Simulation summary

According to HISS, amorphous InGaZnO<sub>4</sub> with an O vacancy, quenched at a rate of 3 K/ps (averaged over samples, E<sub>F</sub> at the CBM, relative to ½O<sub>2</sub>) (remark: a learned potential made the glass; not checked against measurements) has an E<sub>f</sub> at the most stable site (q = +2) of 3.07 eV and an E<sub>f</sub> at the most stable site (q = 0) of 2.96 eV. At the HSE06 (relaxed in HSE06) level, O vacancy in amorphous In–Ga–O with a cation ratio In:Ga of 1:1 (180-atom supercell, sample 1, E<sub>F</sub> at the CBM, referenced to ½O<sub>2</sub>) (remark: a learned potential made the glass; not checked against measurements) shows an E<sub>f</sub> at the most stable site (q = 0) of 2.23 eV. According to DD-PBE0, hydrogen interstitial (H_i) in amorphous Ga<sub>2</sub>O<sub>3</sub> (180-atom supercell, sample 7, E<sub>F</sub> at the CBM, referenced to ½H<sub>2</sub>) (remark: a learned potential made the glass; not checked against measurements) has an E<sub>f</sub> at the most stable site (q = +1) of 0.24 eV and a lowest formation energy over sites at charge -1, considering only hydride configurations at -1 of -0.21 eV. According to HISS, H_i defect in amorphous In-Ga-Zn oxide, cation ratio In:Ga:Zn = 3:1:2 (168-atom supercell, sample 6, E<sub>F</sub> at the CBM, referenced to ½H<sub>2</sub>) (remark: a learned potential made the glass; not checked against measurements; includes a lasting rearrangement of the glass) has a ΔE<sub>f</sub> of OH adjacent to two trapped electrons at its lowest-energy site (q = -1) of 0.68 eV. At the HSE level, interstitial H in amorphous In-Ga-Zn oxide (In:Ga:Zn = 2:1:1) (mean over samples, Fermi level at the conduction band minimum, against ½H2) (remark: a learned potential made the glass; not checked against measurements) shows an E<sub>f</sub> at the most stable site (q = +1) of -1.25 eV and a lowest formation energy over sites at charge -1, considering only hydride configurations at -1 of 0.78 eV. At the HSE06 (relaxed in HSE06) level, H_i defect in amorphous In-Ga-Zn oxide, cation ratio In:Ga:Zn = 1:1:4 (156-atom supercell, sample 6, E<sub>F</sub> at the CBM, referenced to ½H<sub>2</sub>) (remark: a learned potential made the glass; not checked against measurements) shows an E<sub>f</sub> at the most stable site (q = +1) of -0.96 eV, a lowest formation energy over sites at charge -1, considering only hydride configurations at -1 of 0.61 eV and a ΔE<sub>f</sub> of OH adjacent to two trapped electrons at its lowest-energy site (q = -1) of 0.40 eV. According to DD-PBE0, H_i defect in amorphous In-Ga-Zn oxide, cation ratio In:Ga:Zn = 5:1:6 (162-atom supercell, sample 2, E<sub>F</sub> at the CBM, referenced to ½H<sub>2</sub>) (remark: a learned potential made the glass; not checked against measurements; includes a lasting rearrangement of the glass) has a ΔE<sub>f</sub> of OH adjacent to two trapped electrons at its lowest-energy site (q = -1) of -0.19 eV. According to r²SCAN, H_i defect in amorphous In-Ga-Zn oxide, cation ratio In:Ga:Zn = 2:1:2 (161-atom supercell, sample 2, E<sub>F</sub> at the CBM, referenced to ½H<sub>2</sub>) (remark: a learned potential made the glass; not checked against measurements) has an E<sub>f</sub> at the most stable site (q = +1) of -1.45 eV and a lowest formation energy over sites at charge -1, considering only hydride configurations at -1 of 0.85 eV.